Computed values

| Formula | Space group | Case | measured | Functional | Calculated smallest direct gap [eV] |
|---|---|---|---|---|---|
| Ga2AlAs3 | I-4m2 | - | - | r2SCAN0 | 2.557 |
| KNaMg2P2 | P4mm | - | - | HSE06 hybrid DFT | 2.229 |
| Ga₂In₄P₃As₃ | P3m1 | at 1 GPa | - | GW (G0W0 from HSE06) | 1.068 |
| ordered Cs₁.₅K₀.₅AuAs₀.₅P₀.₅ | Pm | +2% biaxial strain in the (001) plane | - | DD-r2SCANH | 1.905 |
| rhombohedral dibismuth tritelluride | - | at 3 GPa | Bi2Te3 (R-3m) at ambient pressure: smallest direct gap = 0.18 eV | HSE06+D3(BJ) | 0.618 |
| Sn₂Pb₂MgTe₅ | Imm2 | - | - | HSE12 | 1.002 |
| SnSSe | I2₁2₁2₁ | on the lattice of GeSSe | - | rSCAN | 1.819 |
| PtSnTiSe₆ | Cm | - | - | GW (G0W0 from HSE06) | 1.378 |